Compound	Case	Theory	Result
second transition state in the aqueous cleavage of the Si-Si bond of Si(SiH3)2(OH)-SiH3 (a cluster model of silicon) by two HF	3 further explicit waters, etchant at 1 mol/L, its parts already together, associative path; at this point: Si-Si breaks	B3LYP-D4/C-PCM	Si-Si distance (bond to the leaving group) 3.517 Å; magnitude of the imaginary frequency 64 cm-1
solute Si(SiH3)(SnH3)(OH)-SiH3 in liquid H2O	before the bond indicated by the dash is attacked	B3LYP-D4/C-PCM	Si-Si distance (bond to the leaving group) 2.353 Å
first transition state in the aqueous cleavage of the Si-Si bond of SiF-Si at a corner of a ten-atom cage cut from silicon and capped with H, as on a (111) face (a cluster model of silicon) by HF	3 further explicit waters, etchant at 1 mol/L, associative path; at this point: Si-F forms and 2 H transfers	B3LYP-D4/C-PCM	Si-Si distance (bond to the leaving group) 2.353 Å; magnitude of the imaginary frequency 365 cm-1; Si-F distance (forming bond) 1.947 Å; angle between the forming bond and the bond to the leaving group 87 degrees
the first intermediate in the aqueous cleavage of the Si-Si bond of Si(OH)3-SiH3 (a cluster model of silicon) by F⁻	4 further explicit waters, etchant at 1 mol/L, associative path; at this point: adduct	B3LYP-D4/C-PCM	Si-Si distance (bond to the leaving group) 2.357 Å; Si-F distance (new bond) 1.783 Å; angle between the new bond and the bond to the leaving group 87 degrees
the second transition state in the aqueous cleavage of the Si-Si bond of Si(OH)3-SiH3 (a cluster model of silicon) by F⁻	2 further explicit waters, etchant at 1 mol/L, associative path; at this point: Si-Si breaks	B3LYP-D4/C-PCM	Si-Si distance (bond to the leaving group) 3.020 Å; magnitude of the imaginary frequency 138 cm-1
gaseous Si(SiH3)	name: (silyl)silicon	ωB97X-D3(BJ)	Si-Si distance 2.359 Å
gaseous Si(SiMe3)Cl2⁺	singlet, cation of: dichloro(trimethylsilyl)silicon	ωB97X-D3(BJ)	Si-Si distance 2.396 Å; Si-Cl distance (center to ligand) 1.981 Å; Cl-Si-Cl angle (at the central atom) 112 degrees; smallest Cl-Si-Si angle (at the central atom) 123 degrees; largest Cl-Si-Si angle (at the central atom) 124 degrees
first transition state in the aqueous cleavage of the Si-Si bond of SiH(GeH3)(SiH3)-SiH3 (a cluster model of SiGe) by F⁻	3 further explicit waters, etchant at 1 mol/L, associative path; at this point: Si-F forms	B3LYP-D4/C-PCM	Si-Si distance (bond to the leaving group) 2.339 Å; magnitude of the imaginary frequency 83 cm-1; Si-F distance (forming bond) 2.094 Å; angle between the forming bond and the bond to the leaving group 87 degrees